First-principles data

TaCl5 adsorbed on α-quartz SiO2(0001) with 9.7 geminal silanols per nm², coverage 0.70 per nm², intact; rev-vdW-DF2//r²SCAN+rVV10 (remark: the same calculation in r2SCAN+rVV10 missed its lab check); adsorption energy (negative if bound) -0.80 eV